[optB88-vdW//rev-vdW-DF2] reaction Ti(C2H5)CpCl2* → TiCpCl2* + C2H5* on Al-terminated γ-TiAl(110) (remark: the same calculation in rev-vdW-DF2 missed its lab check; the program warned about an electronic state): activation barrier from the adsorbed reactant = 0.73 eV
[rev-vdW-DF2] surface reaction SiHCl3(ads) → SiCl3(ads) + H(ads) on Ni/Si-terminated NiSi(111) initially covered with CO at 8.6 per nm², simulation cell of 1.16 nm² in the surface plane (remark: this method missed its lab check on clean surfaces' barriers; the surface itself rearranges): activation barrier from the adsorbed reactant = 1.92 eV, energy of the transition state relative to the gas-phase reactant = 1.54 eV, energy of the transition state less that on the clean surface, both relative to the gas = 1.65 eV
[r2SCAN+rVV10//rev-vdW-DF2] C2H4(ads) → 2 CH2(ads) on RuAl(110) with Al/Ru termination (remark: the same calculation in rev-vdW-DF2 missed its lab check; the slab's lower magnetic state isn't used): activation barrier from the adsorbed reactant = 1.14 eV, energy of the transition state relative to the gas-phase reactant = -0.42 eV
[optB88-vdW//rev-vdW-DF2] Rh(cod)(Cp)* → Rh(cyclo[CCH2CH2CHCHCH2CH2CH])(Cp)* + H* on Rh(211), cod: 1,5-cyclooctadiene (remark: the same calculation in rev-vdW-DF2 missed its lab check; an adsorbate's ring lies on the surface, and has nearly left its metal): activation barrier from the adsorbed reactant = 0.42 eV